compound	symmetry	theory	enthalpy of formation [eV/atom]
KCu3S2	C2/m	LAK	-0.61